{"compound": "barium manganese tungsten oxide BaMnWO6", "space_group": "P312, No. 149", "system": "(11-20) surface, 10.2 Å thick", "method": "LDA+U", "valence band maximum below the vacuum level [eV]": 5.99}
{"compound": "lutetium vanadium oxide LuVO4", "space_group": "P2/c, No. 13", "system": "(001) surface, 10.1 Å thick", "method": "DFT-PBEsol", "valence band maximum below the vacuum level [eV]": 7.28}
{"compound": "rubidium rhenium chloride Rb2ReCl6", "space_group": "Fm-3m, No. 225", "system": "(111) surface, 17.2 Å thick", "method": "HSEsol", "remark": "not the ground state", "valence band maximum below the vacuum level [eV]": 6.51}
{"compound": "Ga2Te5", "space_group": "I4/m", "system": "(101) surface, 10.3 Å film", "method": "DFT-PBEsol", "valence band maximum below the vacuum level [eV]": 5.15}
{"compound": "scandium vanadium oxide Sc2V2O7", "space_group": "C2/m, No. 12", "system": "(010) surface, 4.4 Å thick", "method": "r²SCAN+D3(BJ)", "valence band maximum below the vacuum level [eV]": 2.85}
{"compound": "rubidium thallium bromide Rb2TlBr3", "space_group": "Immm, No. 71", "system": "(001) surface, 21.5 Å thick", "method": "DFT-PBEsol", "valence band maximum below the vacuum level [eV]": 4.74}
{"compound": "AcAt3", "system": "(0001)-oriented slab, around 12 angstroms thick, outermost astatine swapped out for iodine", "method": "DFT-PBEsol", "valence band maximum below the vacuum level [eV]": 5.53}
{"compound": "thallium palladium mercury chloride Tl2PdHgCl6", "space_group": "C2/m, No. 12", "system": "(100) surface, 10.3 Å thick", "method": "rSCAN", "valence band maximum below the vacuum level [eV]": 6.25}
{"compound": "tin tantalum niobium oxide SnTaNbO6", "space_group": "Cm, No. 8", "system": "(010) surface, 5.8 Å thick", "method": "DFT (LDA)", "valence band maximum below the vacuum level [eV]": 7.17}
{"compound": "Pb4S2Se3Sn(010) surface", "space_group": "Cm, No. 8", "system": "8.5 Å thick", "method": "TM", "valence band maximum below the vacuum level [eV]": 4.42}
{"compound": "YAlO3", "system": "(010) film, about 11 Å thick (on the ordered crystal's own axes), with S for the outermost O", "method": "DFT (LDA)", "valence band maximum below the vacuum level [eV]": 6.48}
{"compound": "barium tin sulfide Ba5SnS6", "space_group": "C2/m, No. 12", "system": "(010) surface, 13.3 Å thick", "method": "DFT-PBEsol", "valence band maximum below the vacuum level [eV]": 3.09}
{"compound": "BiCaIO2(110) surface", "space_group": "Cmcm, No. 63", "system": "20.9 Å thick", "method": "DFT (LDA)", "valence band maximum below the vacuum level [eV]": 5.67}
{"compound": "MgCdZn3Te5", "space_group": "R3m", "system": "(11-20) surface, 6.6 Å film", "method": "DFT-PBEsol", "valence band maximum below the vacuum level [eV]": 5.32}
{"compound": "potassium uranium oxide K2UO4", "space_group": "I4/mmm, No. 139", "system": "(001) surface, 19.8 Å thick", "method": "MGGAC", "valence band maximum below the vacuum level [eV]": 4.28}
{"compound": "silver cadmium aluminum selenide AgCd2AlSe4", "space_group": "I-42m, No. 121", "system": "(100) surface, 12.0 Å thick", "method": "DFT-HSE06", "valence band maximum below the vacuum level [eV]": 6.51}
{"compound": "magnesium ruthenium hydride Mg2RuH6", "space_group": "Fm-3m, No. 225", "system": "(111) surface, 7.6 Å thick", "method": "HSE12", "valence band maximum below the vacuum level [eV]": 6.38}
{"compound": "ordered In0.4Al0.6N(100) surface", "space_group": "C2, No. 5", "system": "14.6 Å thick", "method": "HISS", "valence band maximum below the vacuum level [eV]": 4.76}
{"compound": "HgGa2Se2", "system": "(010) film, about 9 Å thick ({11-20} on the underlying hexagonal axes)", "method": "DFT-PBEsol", "valence band maximum below the vacuum level [eV]": 5.01}
{"compound": "potassium calcium bromide K2CaBr4", "system": "(100)-oriented slab, about 12 Å thick, orientation given in the ordered crystal's axes, with iodine in place of the outermost bromine", "method": "DFT-PBEsol", "valence band maximum below the vacuum level [eV]": 5.85}
{"compound": "InAl4As4Sb", "space_group": "R3m", "system": "(11-20) surface, 6.2 Å film", "method": "DFT-r2SCAN", "valence band maximum below the vacuum level [eV]": 5.35}
{"compound": "potassium indium oxide KInO2", "space_group": "P63/mmc, No. 194", "system": "(11-20) surface, 8.3 Å thick", "method": "DFT-PBEsol", "valence band maximum below the vacuum level [eV]": 4.20}
{"compound": "tin germanide SnGe2", "space_group": "I41/amd, No. 141", "system": "(001) surface, slab thickness 4.5 Å, H-passivated", "method": "DFT-r2SCAN", "valence band maximum below the vacuum level [eV]": 5.38}
{"compound": "BeGeN2", "system": "(110)-oriented slab, about 7 Å thick, orientation given in the ordered crystal's axes, with calcium in place of the outermost beryllium", "method": "DFT-HSE06", "valence band maximum below the vacuum level [eV]": 3.30}